Calculated properties

Crystal & Symmetry & System & Method & Remark & Result \\
\hline
Ni adatom on Al-terminated D513 Ni2Al3(0001) & - & bulk-truncated surface, most stable termination & PBEsol + transition-state theory with r2SCAN vibrations & the same calculation in r2SCAN missed its lab check on pure metals' adatoms; this ideal face wouldn't be stable in equilibrium & log10 of the defect's own diffusion coefficient in cm²/s at 300 °C -15.5; log10 of the surface mass-transport diffusivity δD in cm³/s at 100 °C (stoichiometric crystal) -41.6; log10 of the surface mass-transport diffusivity δD in cm³/s at 300 °C (stoichiometric crystal) -30.4; log10 of the surface mass-transport diffusivity δD in cm³/s at 400 °C (stoichiometric crystal) -27.3 \\
Al vacancy on Al/Cu-terminated θ-CuAl2(101) & - & lowest-energy displacement pattern found for the top atoms in the termination's own unit cell & r2SCAN + transition-state theory with r2SCAN vibrations & this method missed its lab check on pure metals' adatoms; its lowest form is Al vacancy plus Al on Cu's site plus Cu on Al's site; this form of the face wouldn't be stable in equilibrium; the path runs obliquely to this direction & log10 of the defect's own diffusion coefficient in cm²/s at 300 °C (along [-1-11]) -8.6 \\
cubic AlPt & #198 & Al vacancy & r2SCAN + transition-state theory with r2SCAN vibrations & this method missed its lab check on diffusion in compounds & log10 of the defect's own diffusion coefficient in cm²/s at 300 °C -10.9 \\
tetragonal VAl$_{3}$ & #139 & Al on V's site paired with one V vacancy, D0_22 structure & PBEsol + transition-state theory with r2SCAN vibrations & the same calculation in r2SCAN missed its lab check on diffusion in compounds; uses lower magnetic states in which it wasn't relaxed & log10 of the defect's own diffusion coefficient in cm²/s at 300 °C (in the basal plane) -32.3 \\
orthorhombic TiSi$_{2}$ & #63 & Si vacancy & r2SCAN + transition-state theory with r2SCAN vibrations & this method missed its lab check on diffusion in compounds & log10 of the defect's own diffusion coefficient in cm²/s at 300 °C (along c) -5.3 \\
monoclinic AlCu & #12 & Cu interstitial, beta = 125° & r2SCAN + transition-state theory with r2SCAN vibrations & this method missed its lab check on diffusion in compounds & log10 of the defect's own diffusion coefficient in cm²/s at 300 °C (along b) -13.9 \\
the Si vacancy on Ca-terminated CrB-type CaSi(010) & - & ideal cut, lowest-energy termination & r2SCAN + transition-state theory with r2SCAN vibrations & this method missed its lab check on pure metals' adatoms; uses lower magnetic states in which it wasn't relaxed & log10 of the defect's own diffusion coefficient in cm²/s at 300 °C (across [001]) -28.5; log10 of the surface mass-transport diffusivity δD in cm³/s at 100 °C (across [001], stoichiometric crystal) -65.2; log10 of the surface mass-transport diffusivity δD in cm³/s at 300 °C (across [001], stoichiometric crystal) -45.1; log10 of the surface mass-transport diffusivity δD in cm³/s at 400 °C (across [001], stoichiometric crystal) -39.5 \\
cubic AlSc & #221 & Sc on Al's site paired with one Al vacancy & RPBE + transition-state theory with r2SCAN vibrations & the same calculation in r2SCAN missed its lab check on diffusion in compounds & log10 of the defect's own diffusion coefficient in cm²/s at 300 °C -14.7 \\
the Sc vacancy on Al-terminated L12 Al3Sc(210) & - & ideal cut, lowest-energy termination & RPBE + transition-state theory with r2SCAN vibrations & the same calculation in r2SCAN missed its lab check on pure metals' adatoms; its lowest form is Al vacancy plus Sc vacancy plus Al adatom; a lower form of the defect may exist; this ideal face wouldn't be stable in equilibrium & log10 of the defect's own diffusion coefficient in cm²/s at 300 °C (along [001]) -21.4; log10 of the surface mass-transport diffusivity δD in cm³/s at 100 °C (along [001], stoichiometric crystal) -47.9; log10 of the surface mass-transport diffusivity δD in cm³/s at 300 °C (along [001], stoichiometric crystal) -34.2; log10 of the surface mass-transport diffusivity δD in cm³/s at 400 °C (along [001], stoichiometric crystal) -30.3 \\
the Si vacancy on Si/Ta-terminated CuAl2-type Ta2Si(110) & - & ideal cut, lowest-energy termination & PBEsol + transition-state theory with r2SCAN vibrations & the same calculation in r2SCAN missed its lab check on pure metals' adatoms; its lowest form is Ta vacancy plus Ta on Si's site; this ideal face wouldn't be stable in equilibrium & log10 of the defect's own diffusion coefficient in cm²/s at 300 °C (along [001]) -9.8; log10 of the surface mass-transport diffusivity δD in cm³/s at 100 °C (along [001], stoichiometric crystal) -38.8; log10 of the surface mass-transport diffusivity δD in cm³/s at 300 °C (along [001], stoichiometric crystal) -28.7; log10 of the surface mass-transport diffusivity δD in cm³/s at 400 °C (along [001], stoichiometric crystal) -25.9 \\
Ni adatom on the Si-terminated (101) surface of MnP-type NiSi & - & lowest-energy displacement pattern found for the top atoms in the termination's own unit cell & PBEsol + transition-state theory with r2SCAN vibrations & the same calculation in r2SCAN missed its lab check on pure metals' adatoms; may depend on the cell's size; this form of the face wouldn't be stable in equilibrium & log10 of the defect's own diffusion coefficient in cm²/s at 300 °C (along [010]) -8.5 \\
cubic AlRh & #221 & Al interstitial & RPBE + transition-state theory with r2SCAN vibrations & the same calculation in r2SCAN missed its lab check on diffusion in compounds; a lower path may exist & log10 of the defect's own diffusion coefficient in cm²/s at 300 °C -4.6 \\
adsorbed Si atom on Si-terminated PdSi(011) (MnP structure) & - & bulk-truncated surface, most stable termination & r2SCAN + transition-state theory with r2SCAN vibrations & this method missed its lab check on pure metals' adatoms; this ideal face wouldn't be stable in equilibrium & log10 of the defect's own diffusion coefficient in cm²/s at 300 °C (across [100]) -6.9 \\
TaSi2 & P6222 & Si vacancy & r2SCAN + transition-state theory with r2SCAN vibrations & this method missed its lab check on diffusion in compounds & log10 of the defect's own diffusion coefficient in cm²/s at 300 °C (along c) -10.1 \\
Nb adatom on D0_22 Al$_{3}$Nb(001) (Al-terminated) & - & bulk-truncated surface, most stable termination & RPBE + transition-state theory with r2SCAN vibrations & the same calculation in r2SCAN missed its lab check on pure metals' adatoms; its lowest form is Nb on Al's site plus Al adatom; uses lower magnetic states in which it wasn't relaxed; this ideal face wouldn't be stable in equilibrium & log10 of the defect's own diffusion coefficient in cm²/s at 300 °C -22.7; log10 of the surface mass-transport diffusivity δD in cm³/s at 100 °C (stoichiometric crystal) -54.6; log10 of the surface mass-transport diffusivity δD in cm³/s at 300 °C (stoichiometric crystal) -39.5; log10 of the surface mass-transport diffusivity δD in cm³/s at 400 °C (stoichiometric crystal) -35.3 \\
tetragonal AlRe$_{2}$ & #139 & Al interstitial & r2SCAN + transition-state theory with r2SCAN vibrations & this method missed its lab check on diffusion in compounds; a lower path may exist & log10 of the defect's own diffusion coefficient in cm²/s at 300 °C (along c) -12.9 \\